First-principles data

formula	space group	case	method	remark	²⁹Si principal hyperfine coupling constant (smallest in magnitude) [MHz]	²⁹Si hyperfine parameter A_2 (principal values ordered by magnitude) [MHz]	²⁹Si A-tensor eigenvalue of greatest magnitude [MHz]
zinc blende CSi	-	magnesium-for-silicon substitution, 3C polytype, charge +1, spin 3/2, about Td symmetry, nucleus: Si with 4 C at 1.88 Å, 4.61 Å from the atom with the most spin, mean of 12 alike	HSE06	the isotropic part lacks core polarization	0.42	0.49	-0.79
β-N4Si3	-	phosphorus-for-silicon substitution next to a magnesium-for-silicon substitution, charge +1, spin 1, about C1 symmetry, nucleus: Si with 4 N at 1.72 to 1.74 Å, 3.54 Å from the atom with the most spin	HSE06	the isotropic part lacks core polarization	15.5	15.7	16.0
diamond cubic Si	Fd-3m	S on Si's site next to Zn on Si's site, charge +1, spin 1/2, about Cs symmetry, nucleus: Si with 4 Si at 2.35 to 2.36 Å, 3.81 Å from the atom with the most spin, mean of 2 alike, the higher in isotropic coupling's size of 2 such	HSE06	probably depends on the cell's size; the isotropic part lacks core polarization	-2.60	-2.69	-11.6